Calculated properties

According to r²SCAN, Ca substituting for Sr in SrAgSi in P63/mmc (1 in 8) has a lattice constant a of 4.327 Å, a lattice constant c of 9.233 Å, a mean distance from the doped site to its 12 nearest neighbours of 3.370 Å and a change in volume per atom of -1.248 %.
At the PBEsol level, the tetragonal In1 Rh2 Y3 (110) surface in P4/mmm (7.2 Å film) shows a surface energy of 1.2 J/m2.